First-principles data

BiSbAs2 (space group Pm), Sn substituting for As (next to 2 Bi and 4 Sb), 1 in 16; mBEEF (remark: doubtful: it includes the strain energy of another functional's geometry); energy of substitution 0.23 eV
GeSi11 (space group R3), N substituting for Ge, 1 in 4; DFT-LDA (remark: doubtful: it includes the strain energy of another functional's geometry); energy of substitution 0.18 eV